Computed values

Formula  Space group  Functional  Mean electron mass [m_e]  experiment
BaSr5O6  C2/m  r2SCAN  0.53  -
Cs2I6KLu  Fm-3m  r²SCAN+rVV10  1.10  -
Cl2MgO2Pb2  C2/m  r²SCAN+rVV10  0.44  -
Mo2O6W  P42/mnm  r²SCAN+U  1.00  -
K2Mg2O6Po  C2/m  r2SCAN  0.76  -
Cl4MnNaTl  P21/m  r²SCAN+U+rVV10  1.30  -
S2Ti  P63mc  r²SCAN+rVV10  0.83  S2Ti (C6, P-3m1): electron mass = 1.5 m_e (single crystal, 9e+20 carriers per cm³, 298 K, n-type, Ti-rich)
Cs3F2O3P  Fmm2  r2SCAN  0.46  -
Bi2MnO6Pd  R3  r²SCAN+U  1.30  -
Bi2MnO6Ti  Pm  r²SCAN+U  0.45  -
F9K3Ni2Sr  P-3m1  r²SCAN+U  22.00  -
RbLuSe2  P63/mmc  r²SCAN+rVV10  0.50  -
ordered BeBr0.5Cl1.5  Cm  r²SCAN+rVV10  0.61  -
Ga12O19Pb  P63/mmc  r2SCAN  0.39  -
HfMgS6Sc2  R3  r2SCAN  1.40  -
CdF6NiTl2  Fm-3m  r²SCAN+U  0.64  -